reduced-density amorphous InGaZnO<sub>4</sub> (ρ = 5.24 g cm⁻³), Ga atom (bonded to 4 O; 3.91 Å from the defect) at interstitial H (charge -1; as H on metal; nearest metals In at 1.8 Å, Zn at 2.7 Å, Zn at 2.7 Å, Ga at 2.9 Å and Ga at 3.3 Å) by LAK on r²SCAN geometries (remark: such values missed their lab check; a learned potential made the glass; usually not the lowest form at this charge) -> quadrupole coupling C_Q of ⁷¹Ga 12.1 MHz
gas-phase reaction SiH4 → SiH2 + H2 by ωB97M-V//PBE0-D3(BJ) (remark: this method missed its lab check on main-group barriers; the saddle lies below the separated products) -> activation enthalpy at 298 K (one step) 233.6 kJ/mol
Ge-I, Si-Sn pair (SiGe–SnGe), at the measured lattice, charge 0, C3v symmetry, local vibrational mode: the highest of 2, 2-fold degenerate by hybrid DFT (HSE06) -> harmonic wavenumber (64-site cell, one k-point) 403 cm-1
tetragonal P42/nmc ZrO<sub>2</sub> co-doped with Sc on 3.12% of cation sites and Cl on 1.56% of anion sites, fully relaxed, single Zr<sub>31</sub>ScO<sub>63</sub>Cl SQS by DFT-PBEsol (remark: not checked against measurements) -> shortest edge of the pseudocubic cell 5.092 Å, middle edge of the pseudocubic cell 5.092 Å, longest edge of the pseudocubic cell 5.225 Å
a-Si<sub>3</sub>N<sub>4</sub> surface at coverages of 4.3 nm⁻² for NH<sub>2</sub> and 4.3 nm⁻² for NH, etch step (*N)2(*NH)Si(NH2) + H2O(g) → (*N)(*NH)Si(NH2)(OH) + *NH (H2O breaking the Si-N back bond (to *N)), Si site, reactant r(Si-N) = 1.71, 1.71, 1.81, 1.85 Å, rupture of the 1.85 Å bond, A<sub>cell</sub> = 1.16 nm² by HSE06-D3(BJ)//r²SCAN+rVV10 (remark: not checked against measurements; its edge-sharing tetrahedra may be unusually reactive; one patch of a glass that a learned potential made; one site of one small amorphous model; the surface is metastable, as it has a lower form) -> reaction energy (from the separated reactants to the product) -1.90 eV
gaseous CHBrI⁺, singlet, cation of: bromoiodomethyl radical by ωB97X-D3(BJ) -> Hirshfeld charge on the C atom 0.06 e, Hirshfeld charge on the H atom 0.13 e, Hirshfeld charge on the Br atom 0.35 e, Hirshfeld charge on the I atom 0.47 e
Ni/Si-terminated NiSi(111) with adsorbed NiF by RPBE//rev-vdW-DF2 (remark: the same calculation in rev-vdW-DF2 missed its lab check; a bond is so stretched that an adsorbate may be little more than its pieces; some starts fell apart, so it may be short-lived) -> formation energy (against Ni(s), HF(g) and H2(g)) -1.12 eV
Br<sub>2</sub> + S(GeH<sub>3</sub>)(GeH<sub>2</sub>OH) → SBr(GeH<sub>3</sub>) + GeH<sub>2</sub>Br(OH) (in water), undissociated solutes at 1 mol L⁻¹ in pure water, no explicit solvent molecules by ωB97M-V/C-PCM//B3LYP-D4 (remark: checked against only a few measurements) -> Gibbs energy of reaction at 25 °C -68.7 kJ/mol
the gas-phase dissociative ionization e⁻ + MoMe5 → MoMe4 + CH3⁺ + 2 e⁻ by PBE0-D3(BJ)//ωB97X-D3(BJ) (remark: not checked against measurements) -> thermochemical threshold energy at 0 K 11.18 eV
hexagonal GaN, F-H pair (F<sub>i</sub>–H<sub>i</sub>), charge +1, spin 1/2, about C1 symmetry, nucleus: Ga with 4 N at 1.89 to 1.94 Å, 1.89 Å from the atom with the most spin by PBEsol on HSE06 geometries (remark: a lower, rearranged state exists) -> quadrupole coupling eQVzz/h of ⁶⁹Ga 26.0 MHz, net spin on the atom (in its Voronoi cell) -0.003 electrons
a regular Si-O bond near the interface of amorphous La2O3 on amorphous SiO2, 2.7 Å into the amorphous SiO2 from interface 1, total charge 0, reaction: Si-O + H2 → Si-H + H-O by r²SCAN+rVV10 + transition-state theory with a kT/h prefactor (remark: one path at one site in one model; may include a change elsewhere in the stack; not checked against measurements) -> log10 of the zero-point-corrected forward rate per second (at 125 °C) -10.7, log10 of the zero-point-corrected forward rate per second (at 400 °C) -0.8, log10 of the zero-point-corrected reverse rate per second (at 125 °C) -7.5, log10 of the zero-point-corrected reverse rate per second (at 400 °C) 1.1
gas-phase reaction Rh(Me-amd)3 + NH3 → Rh(NH2)(Me-amd)2 + HMe-amd, Me-amd: N,N'-dimethylacetamidinato by PBE0-D3(BJ) -> magnitude of the transition state's imaginary frequency 826 cm-1, N-H distance in the transition state (breaking bond) 1.317 Å, Rh-N distance in the transition state (breaking bond) 3.190 Å, N-H distance in the transition state (forming bond) 1.225 Å, Rh-N distance in the transition state (forming bond) 2.046 Å